We ran HSEsol on tin(II) telluride (Pnma) and found that its calculated minimum vertical gap between the valence and conduction bands is 0.77 eV, its density ρ is 6.58 g/cc and its decomposition energy ΔE_d (compound minus competing phases) is 12 meV/atom. Experiment gives SnTe (Fm-3m) a band gap of 0.3 eV (0 K) and a density of 6.445 g/cm³ (single crystal, 300 K).

We ran HSE06 hybrid DFT on TlAgSe (Pnma) and found that its calculated minimum vertical gap between the valence and conduction bands is 1.18 eV.

We ran r2SCAN+rVV10 on NiFeOF3 (Pmn21) and found that its magnetic moment is 0.00 μB/atom.

We ran GGA-PBE on CoPd2 (I4/mcm) and found that its atomic volume is 14.4 Å^3/atom.